Simulation summary

compound	symmetry	functional	result
monoclinic Ca₂ZrSi₄O₁₂	P2₁/m	r²SCAN	elastic constant (C44) 62.2 GPa; elastic constant (C55) 47.7 GPa; elastic constant (C66) 46.0 GPa; elastic constant (C15) 1.5 GPa; elastic constant (C25) 8.9 GPa; elastic constant (C35) -16.0 GPa
γ-CaP₂O₆	Cc	r²SCAN+SOC	valence spin splitting 0.00 meV; conduction spin splitting 0.00 meV
monoclinic Pd₈SnSb₂	C2/m	r²SCAN	electrons per atom (filled shells, Sb 5s) 1.6; band centre from the Fermi level (filled shells, Sb 5s) -10.23 eV; electrons per atom (filled shells, Sb 5p) 3.2; band centre from the Fermi level (filled shells, Sb 5p) -4.47 eV
hexagonal AgCuFe₂O₄	P6̄m2	r²SCAN+U	volume 12 Å³ per atom
monoclinic Pd₈Bi₂As	C2/m	r²SCAN	field gradient Vzz (Bi) -11.5 ×10²¹ V/m²; field gradient's asymmetry (Bi) 0.72; quadrupole coupling size (Bi) 117 MHz; highest NQR line (Bi) 18.7 MHz; field gradient Vzz (As) 6.92 ×10²¹ V/m²; field gradient's asymmetry (As) 0.19
orthorhombic YRh₂B₂	Fddd	r²SCAN	permittivity at 633 nm (ε1) 6.9; permittivity at 633 nm (ε2) 12
orthorhombic Hf₃Ni₂Ge₃	Cmcm	r²SCAN	energy of formation -0.7 eV per atom
monoclinic GaAsO₄·H₂O	C2/c	r²SCAN	electron mass (at 10° from [10−1]) 0.39 m_e; electron mass (along b) 0.41 m_e; electron mass (at 4° from [101]) 0.47 m_e
monoclinic C₈H₁₂O₆P₂	P2₁/c	r²SCAN+rVV10	nearest neighbours (H–O) 1.01 Å; nearest neighbours (C–H) 1.08 Å; nearest neighbours (C–C) 1.39 Å; nearest neighbours (P–O) 1.50 Å
Ni2IrPt	R-3m	r²SCAN	wavelength (dip in reflectance) 460 nm; reflectance (dip in reflectance) 65 %
monoclinic La₂I₅Cl	Pm	r²SCAN+rVV10	distance to the next valence band 0.08 eV
tetragonal La₂Zn₃GaAl₄	P4̄m2	r²SCAN	energy of formation -0.5 eV per atom
triclinic C₈H₁₂Cl₂N₂O₂	P1̄	r²SCAN+rVV10 shifted to the HSE06 gap	refractive index at 589 nm (at 30° from b) 1.60; refractive index at 589 nm (at 25° from c) 1.71; refractive index at 589 nm (at 30° from a) 1.74
BaCuZnGa	R3m	r²SCAN	states at the Fermi level per eV per atom of its element (Ba 5d) 1.11; states at the Fermi level per eV per atom of its element (Cu 3d) 0.086; states at the Fermi level per eV per atom of its element (Zn 3d) 0.011; states at the Fermi level per eV per atom of its element (Ga 4s) 0.027; states at the Fermi level per eV per atom of its element (Ga 4p) 0.44
orthorhombic Sr(OH)F	Pmn2₁	r²SCAN	energy above hull 41 meV/atom; cohesive energy 4.74 eV/atom; density 3.52 g/cm³
monoclinic Cs₂TlGe₂I₇	C2/m	r²SCAN+rVV10	field gradient Vzz (Ge) 1.14 ×10²¹ V/m²; field gradient's asymmetry (Ge) 0.39; quadrupole coupling size (Ge) 5.39 MHz; highest NQR line (Ge) 0.888 MHz